DFT results

When alpha-Li₂O is calculated with DFT-r2SCAN (remark: or more), the electrons' distance to the next band at their edge is 5.00 eV and the electrons' least distance to the next band, among the states near their edge is 5.00 eV.